Crystal, Space group, Theory, Result
LaGaAl, "P63/mmc, hexagonal", PET-OMat-S (machine-learned potential), shear modulus (Hill average) 48.59 GPa; Young's modulus (Hill average) 115.9 GPa; elastic constant C11 141.8 GPa; elastic constant C12 35.79 GPa; elastic constant C13 35.44 GPa; elastic constant C33 85.08 GPa
PtGeTe, "Pmn21, orthorhombic", PET-MAD-S 1.6 (machine-learned potential), shear modulus (Hill average) 51.39 GPa; Young's modulus (Hill average) 132.9 GPa; Poisson's ratio (Hill average) 0.293; longitudinal speed of sound in a polycrystal 4.171 km/s; transverse speed of sound in a polycrystal 2.256 km/s; elastic Debye temperature 268.9 K
yttrium niobate, "Cmcm, orthorhombic", DFT (PBEsol), shear modulus (Hill average) 29.18 GPa; Young's modulus (Hill average) 75.56 GPa; Poisson's ratio (Hill average) 0.295; longitudinal speed of sound in a polycrystal 4.866 km/s; transverse speed of sound in a polycrystal 2.625 km/s
Ti4Cu3Hg, "I4/mmm, tetragonal", MACE-MPA-0 (machine-learned potential), shear modulus (Hill average) 35.62 GPa; Young's modulus (Hill average) 96.79 GPa; highest zone-centre vibration of the computed cell 276.9 cm⁻¹; energy of mixing from TiHg and TiCu in the P4/mmm structure 37.33 meV/atom; Poisson's ratio (Hill average) 0.359
Co3NiAl8, "Pm-3m, cubic", EAM (force field), shear modulus (Hill average) 41.81 GPa; Young's modulus (Hill average) 111.9 GPa; highest zone-centre vibration of the computed cell 355.0 cm⁻¹; energy of mixing from CoAl2 and NiAl2 in the Fm-3m structure -1.938 meV/atom; Poisson's ratio (Hill average) 0.339; longitudinal speed of sound in a polycrystal 6.388 km/s
MgAg2ZrSe4, "I-42m, tetragonal", DFT (PBEsol), shear modulus (Hill average) 7.68 GPa; Young's modulus (Hill average) 21.98 GPa; elastic constant C11 62.52 GPa; elastic constant C12 54.39 GPa; elastic constant C13 47.44 GPa
Ba2SrSnSe3S, "Pm, monoclinic", DFT (PBEsol), shear modulus (Hill average) 23.86 GPa; Young's modulus (Hill average) 60.51 GPa; Poisson's ratio (Hill average) 0.268; longitudinal speed of sound in a polycrystal 3.865 km/s; transverse speed of sound in a polycrystal 2.175 km/s
RaTe3, P-421m, DFT (PBEsol), shear modulus (Hill average) 20.77 GPa; Young's modulus (Hill average) 51.27 GPa; elastic constant C11 45.78 GPa; elastic constant C12 26.52 GPa; elastic constant C13 22.59 GPa; elastic constant C33 54.82 GPa
Cd4Hg3S6Se, "R3m, rhombohedral", PET-MAD-S 1.6+D3(BJ) (machine-learned potential), shear modulus (Hill average) 12.61 GPa; Young's modulus (Hill average) 35.30 GPa; elastic constant C11 81.18 GPa; elastic constant C12 50.88 GPa; elastic constant C13 44.38 GPa; elastic constant C33 86.11 GPa
CdPb4S5, Immm, DFT-LDA, shear modulus (Hill average) 32.23 GPa; Young's modulus (Hill average) 83.47 GPa; Poisson's ratio (Hill average) 0.295; longitudinal speed of sound in a polycrystal 3.778 km/s; transverse speed of sound in a polycrystal 2.037 km/s
Sb3AsS2Se4, "Cm, monoclinic", PET-OMat-S+D3(BJ) (machine-learned potential), shear modulus (Hill average) 19.22 GPa; Young's modulus (Hill average) 48.69 GPa; highest zone-centre vibration of the computed cell 238.1 cm⁻¹; Poisson's ratio (Hill average) 0.267
Sr3AsClBr2, "P4/mmm, tetragonal", PET-MAD-S 1.6 (machine-learned potential), shear modulus (Hill average) 20.25 GPa; Young's modulus (Hill average) 50.10 GPa; elastic constant C11 80.54 GPa; elastic constant C12 9.08 GPa; elastic constant C13 7.62 GPa; elastic constant C33 76.17 GPa
CdSc3O, Pm-3m, MACE-MPA-0 (machine-learned potential), shear modulus (Hill average) 70.26 GPa; Young's modulus (Hill average) 168.5 GPa; elastic constant C11 158.0 GPa; elastic constant C12 60.91 GPa; elastic constant C44 90.01 GPa; Poisson's ratio (Hill average) 0.199
TiPtNi2, "Cmcm, orthorhombic", SevenNet-0 (machine-learned potential), shear modulus (Hill average) 55.54 GPa; Young's modulus (Hill average) 152.6 GPa; Poisson's ratio (Hill average) 0.374; longitudinal speed of sound in a polycrystal 4.880 km/s; transverse speed of sound in a polycrystal 2.191 km/s; elastic Debye temperature 313.5 K
BaLaCuS4, "I4mm, tetragonal", MACE-MPA-0 (machine-learned potential), shear modulus (Hill average) 25.05 GPa; Young's modulus (Hill average) 66.26 GPa; elastic constant C11 100.2 GPa; elastic constant C12 44.49 GPa; elastic constant C13 40.90 GPa; elastic constant C33 107.4 GPa
ZrPd2Zn3, "P4mm, tetragonal", MACE-MPA-0 (machine-learned potential), shear modulus (Hill average) 28.05 GPa; Young's modulus (Hill average) 77.13 GPa; elastic constant C11 110.5 GPa; elastic constant C12 101.1 GPa; elastic constant C13 92.56 GPa; elastic constant C33 133.1 GPa
Ba3Cr2S6, "I4/mmm, tetragonal", PET-OMat-S (machine-learned potential), shear modulus (Hill average) 22.18 GPa; Young's modulus (Hill average) 58.01 GPa; elastic constant C11 84.70 GPa; elastic constant C12 48.46 GPa; elastic constant C13 26.36 GPa; elastic constant C33 83.51 GPa
ordered Rb0.5Na0.5CdP, "P4mm, tetragonal", PET-MAD-S 1.6 (machine-learned potential), shear modulus (Hill average) 14.75 GPa; Young's modulus (Hill average) 37.18 GPa; elastic constant C11 68.50 GPa; elastic constant C12 11.25 GPa; elastic constant C13 15.58 GPa; elastic constant C33 28.31 GPa
ordered Hg0.25Zn0.75Se0.5Te0.5, "Pm, monoclinic", Stillinger-Weber (force field), shear modulus (Hill average) 24.93 GPa; Young's modulus (Hill average) 65.96 GPa; Poisson's ratio (Hill average) 0.323; longitudinal speed of sound in a polycrystal 3.903 km/s; transverse speed of sound in a polycrystal 1.994 km/s; elastic Debye temperature 222.2 K
strontium hexafluorozirconate, "Fm-3m, cubic", PET-MAD-S 1.6 (machine-learned potential), shear modulus (Hill average) 16.01 GPa; Young's modulus (Hill average) 43.56 GPa; elastic constant C11 137.3 GPa; elastic constant C12 9.63 GPa; elastic constant C44 2.92 GPa; Poisson's ratio (Hill average) 0.361
ordered Ga2.5Al0.5N2P, "P3m1, trigonal", PET-MAD-S 1.6 (machine-learned potential), shear modulus (Hill average) 71.65 GPa; Young's modulus (Hill average) 183.5 GPa; elastic constant C11 223.0 GPa; elastic constant C12 86.86 GPa; elastic constant C13 88.00 GPa; elastic constant C33 290.3 GPa
LaTiBiO6, "P312, trigonal", DFT (PBEsol), shear modulus (Hill average) 46.00 GPa; Young's modulus (Hill average) 123.3 GPa; elastic constant C11 223.9 GPa; elastic constant C12 126.3 GPa; elastic constant C13 89.87 GPa
GaAlBP3, "C2221, orthorhombic", PET-MAD-S 1.6 (machine-learned potential), shear modulus (Hill average) 71.59 GPa; Young's modulus (Hill average) 173.6 GPa; Poisson's ratio (Hill average) 0.212; Vickers hardness (empirical estimate) 10.81 GPa; longitudinal speed of sound in a polycrystal 7.762 km/s; transverse speed of sound in a polycrystal 4.690 km/s
ordered In0.2Ga0.4Al0.4Sb, "R3m, rhombohedral", DFT (PBEsol), shear modulus (Hill average) 26.97 GPa; Young's modulus (Hill average) 68.55 GPa; elastic constant C11 89.35 GPa; elastic constant C12 32.14 GPa; elastic constant C13 27.22 GPa; elastic constant C33 97.40 GPa